Computed values

Within r2SCAN+rVV10, vacancy-compensated Ba-doped ZrO2 in the antipolar Pbca structure, 3.12% Ba on cation sites, 1.56% V_O on O sites (coherent with the (001) plane of the polar phase at -2% biaxial strain, in its own most stable orientation, one SQS supercell (Zr31BaO63)) is found to have an effective coordination number of Ba of 7.1, a d_mean(Ba), bond length of 2.621 Å, an effective coordination number of Zr of 6.7, a d_mean(Zr), bond length of 2.145 Å, an effective coordination number of O of 3.3 and a d_mean(O), bond length of 2.144 Å.
Within r2SCAN+rVV10, vacancy-compensated Ba-doped HfO2 in the antipolar Pbca structure, 3.12% Ba on cation sites, 1.56% V_O on O sites (coherent with the (001) plane of the polar phase at -2% biaxial strain, in its own most stable orientation, one SQS supercell (Hf31BaO63)) is found to have an effective coordination number of Ba of 7.2, a d_mean(Ba), bond length of 2.617 Å, an effective coordination number of Hf of 6.7, a d_mean(Hf), bond length of 2.129 Å, an effective coordination number of O of 3.3 and a d_mean(O), bond length of 2.128 Å.
Within r2SCAN+rVV10, Ba-substituted perovskite SrTiO3 (4 Ba on Sr sites per 8 formula units) (one quasi-random cell, (001) film at +2% biaxial strain, space group Ama2) (remark: not checked against measurements; for one orientation of the dopants) is found to have an effective coordination number of Ba of 11.8, a Δr_max(Ba) from the ideal site of 0.12 Å, an average bond length at the Ti sites of 1.940 Å, a shortest Ti–X bond (X = any bonded atom) of 1.848 Å, an effective coordination number of Ti of 5.2 and a Δr_max(Ti) from the ideal site of 0.23 Å.